* low-density amorphous InGaZnO4 (5.24 g/cm³), In atom (bonded to 6 O; to 5 O without the defect; 2.72 Å from the defect) at interstitial H (charge +1; as a hydroxyl; nearest metals Zn at 2.4 Å, Zn at 2.5 Å, In at 2.7 Å, Ga at 3.5 Å and In at 3.6 Å): HSE06 on r2SCAN geometries (remark: such values missed their lab check, which had only other elements; a learned potential made the glass) ¹¹⁵In quadrupolar coupling constant C_Q -251 MHz